{"compound": "uncovered (110) face of tungsten", "system": "C atom (bonded to H, 2 C and Ru, and to W of the surface) of intact adsorbed (2,4-dimethylpentadienyl)(ethylcyclopentadienyl)ruthenium, coverage 0.88 per nm²", "method": "RPBE ΔSCF on r²SCAN+rVV10 geometries", "remark": "not checked against measurements; partly dissociated, with a bond stretched by over 18%", "core-level C 1s binding-energy shift (relative to C bonded to H, 2 C and Ru in gaseous Ru(EtCp)(dmpd), 1.43, 1.43 and 2.19 Å from its heavy neighbours, after adding the adsorbate-free surface's work function) [eV]": -0.27}
{"compound": "TaB2", "space_group": "P6/mmm", "system": "vacancy-assisted Hf migration, on Ta's site, paired with a vacancy of Ta", "method": "PBEsol on r²SCAN geometries", "remark": "not checked against measurements", "vacancy–solute binding energy, positive for attraction [eV]": 0.00}
{"compound": "gaseous Ga(dmae)", "system": "name: (2-dimethylaminoethoxo)gallium", "method": "G0W0@ωB97X-D3(BJ)//ωB97X-D3(BJ)", "remark": "not checked against measurements", "IE of occupied level 20, numbered from the top with degenerate levels merged [eV]": 29.7}
{"compound": "N-terminated rock-salt TaN(111) / Si-terminated fluorite CoSi2(111) junction", "system": "listed from the bottom up, matched at 13:9 surface cells, strained by up to 0.3%, each crystal's close-packed rows turned from the last one's by 14°", "method": "r²SCAN", "remark": "this method missed its lab check; an idealized interface; a layer is distorted or partly rebuilt; counted to the lower form of the bare face", "work of adhesion between TaN (bottom) and CoSi2 (top) [J m⁻²]": 1.11}